Cl diffusion along the Σ7 (321)[-111] symmetric tilt grain boundary in fcc Cu by DFT (PBEsol) (remark: the same calculation in r2SCAN missed its lab check; may depend on the cell's width) => migration barrier of the Cl interstitial or interstitialcy (along [-111]) 1.00 eV, migration barrier of the Cl interstitial or interstitialcy (along [1-45]) 1.00 eV